Q: What does HSE06 on r2SCAN geometries give for a Ga atom (bonded to 4 O; 2.70 Å from the defect) at interstitial H (charge -1; as H on metal; nearest metals Zn at 1.6 Å, Zn at 2.6 Å, Ga at 2.7 Å, Zn at 3.1 Å and In at 3.1 Å) in low-density a-InGaZnO4 model with ρ = 5.24 g·cm⁻³ (remark: such values missed their lab check; a learned potential made the glass; usually not the lowest form at this charge)?
A: The nuclear quadrupole coupling constant C_Q of ⁷¹Ga is 18.7 MHz.